Computed values

Pb2VOF6 (space group C2/c) by r²SCAN+U -> E_form -2.73 eV per atom
Zn3Al5 (space group P-1) by r2SCAN -> average Zn Bader charge -0.74 e, average Al Bader charge 0.44 e
orthorhombic CrCuFr2Se4 (space group #70) by r²SCAN+rVV10 -> resistivity × MFP, worst axis 223 ×10⁻¹⁶ Ω m², current spin polarization 99 %
monoclinic Be2CuSrF8 (space group #12) by r2SCAN -> volume 12.5 Å³/atom
monoclinic Ni2K2TeO6 (space group #12) by r²SCAN+U -> θCW 3.5 K
tetragonal GaZn3Pt4Ca2 (space group #115) by r2SCAN (remark: metallic, and in good metals electrons carry most of the heat) -> K/G 4.28, longitudinal sound velocity 3.77 km/s, shear sound velocity 1.59 km/s, vm 1.80 km/s, ΘD 203 K, lower limit of lattice thermal conductivity 0.55 W m⁻¹ K⁻¹
TlCaScBr6 (space group P-31c) by r²SCAN+rVV10 -> ab-plane effective electron mass 3.3 m₀, electron effective mass along [001] 2.4 m₀
orthorhombic Zn3RhSr2 (space group #25) by r2SCAN -> Re(ε) at 633 nm -8.1, ε″(633 nm) 13
hexagonal TiHfN2 (space group #194) by r2SCAN -> Drude plasma frequency 0.86 eV, Fermi velocity vF (rms) 3.04 ×10⁵ m/s, product of resistivity and mean free path 229 ×10⁻¹⁶ Ω m², minimum plasma energy ħω_p 0.81 eV, largest intraband plasma frequency 0.94 eV, product of resistivity and electron mean free path along the most favourable axis 199 ×10⁻¹⁶ Ω m²
Sr3Fe2O5 (space group Immm) by r²SCAN+U -> modulus of elasticity in shear 60.9 GPa, Young's modulus E 154 GPa, Poisson's ratio σ 0.26, density ρ 5.18 g cm⁻³, hydrostatic bulk modulus 103 GPa, AU 0.61
triclinic WSr2K3O6 (space group #2) by r²SCAN+U shifted to the HSE06 gap -> computed blueshift of the absorption onset from the bandgap 0.26 eV, direct absorption edge (α = 10 μm⁻¹) 4.37 eV, α at 589 nm (direct transitions only) 1.2 per μm, theoretical maximum power conversion efficiency of a 0.5 μm thick solar cell from direct absorption 12.7 %
orthorhombic Au2AgGeSe4 (space group #23) by r²SCAN+rVV10 -> reflectivity at 450 nm 33 %, reflectivity at 550 nm 32 %, reflectivity at 633 nm 27 %, reflectivity at 650 nm 26 %
C12H18N8O2 (space group P-1) by r²SCAN+rVV10 -> average C Bader charge 0.63 e, average H Bader charge 0.30 e, average O Bader charge -1.28 e, average N Bader charge -1.30 e
Ba7At2Cl12 (space group P-6) by r²SCAN+rVV10 -> electron occupation of the 5p subshell per barium atom 6.0, occupied Ba 5p band center relative to the valence band maximum -11.33 eV, electron occupation of the 6p subshell per astatine atom 5.7, occupied At 6p band center relative to the valence band maximum -0.44 eV, electron occupation of the 3p subshell per chlorine atom 5.8, occupied Cl 3p band center relative to the valence band maximum -1.97 eV
Sc5ON4 (space group Immm) by r2SCAN -> imaginary part of the interband dielectric function at 3 eV 1.9, imaginary part of the interband dielectric function at 5 eV 5.0
triclinic C18H13NO2 (space group #2) by r²SCAN+rVV10 -> convex hull distance ΔE_hull 215 meV per atom, cohesive energy 5.36 eV per atom, density ρ 1.45 g cm⁻³
orthorhombic Li2GeSiSe4 (space group #31) by HSE06 -> computed energy band gap 1.98 eV
Sc4RuZn3 (space group P4/mmm) by r2SCAN -> reflectivity at 450 nm 46 %, reflectivity at 550 nm 45 %, reflectivity at 633 nm 49 %, reflectivity at 650 nm 50 %
monoclinic C14H16N2O2S4 (space group #14) by HSE06 -> computed energy band gap 2.76 eV
hexagonal Zr6GeP2 (space group #189) by r2SCAN -> zz component of the Ge electric-field-gradient tensor in its principal axis system -6.46 ×10²¹ V/m², electric field gradient asymmetry η at the germanium nucleus 0.00, Ge quadrupolar coupling constant CQ (absolute value) 30.6 MHz, max. NQR freq. (Ge) 5.10 MHz, zz component of the P electric-field-gradient tensor in its principal axis system 1.44 ×10²¹ V/m², electric field gradient asymmetry η at the phosphorus nucleus 0.00
BaSr3Zn4 (space group P4/mmm) by r2SCAN -> imaginary part of the interband dielectric function at 0.5 eV 68, imaginary part of the interband dielectric function at 0.75 eV 45, imaginary part of the interband dielectric function at 1 eV 23, imaginary part of the interband dielectric function at 1.25 eV 13, imaginary part of the interband dielectric function at 1.5 eV 11, imaginary part of the interband dielectric function at 2 eV 11
monoclinic IrGd6Cl11 (space group #12) by r²SCAN+rVV10 -> convex hull distance ΔE_hull 5 meV per atom, cohesive energy 4.98 eV per atom, density ρ 5.70 g cm⁻³, E_form (SOC) -2.328 eV per atom
monoclinic Zn2Ir3Ti2 (space group #12) by r2SCAN -> imaginary part of the interband dielectric function at 3 eV 25, imaginary part of the interband dielectric function at 5 eV 12
orthorhombic TaHf3N (space group #31) by r2SCAN -> electron occupation of the 5d subshell per hafnium atom 2.9, barycentre of the filled part of the Hf 5d band referenced to the Fermi energy -2.13 eV, electron occupation of the 5d subshell per tantalum atom 3.8, barycentre of the filled part of the Ta 5d band referenced to the Fermi energy -1.80 eV, electron occupation of the 2p subshell per nitrogen atom 4.1, barycentre of the filled part of the N 2p band referenced to the Fermi energy -5.45 eV